Ir(001) on HfO2(101) (tetragonal zirconia structure) by r2SCAN+rVV10 (remark: this method failed a lab check: a work of adhesion's change between two substrates) => ideal work of separation 1.79 J/m2, min(W_sep, 2γ_metal) 1.79 J/m2, angle of contact 120 °
I-42d AgGaTe2(103) on I-42d CuInTe2(103), fit 2 by r2SCAN+rVV10 => work of separation W_sep 1.19 J/m2, closest atomic contact across the interface 2.57 angstrom, interfacial dipole shift 0.34 eV
Sr₂B₂O₅(001)/Sr₃V₂O₈(011̄2) stack by r2SCAN+rVV10 => ideal work of separation 1.32 J/m2, minimum distance across the interface d_min 2.37 angstrom, interface dipole potential step ΔV -0.85 eV
LaPd₃(111)/MoSi₂(110) stack by r2SCAN+rVV10 => ideal work of separation 2.80 J/m2, minimum distance across the interface d_min 2.39 angstrom, interfacial contact potential -0.46 eV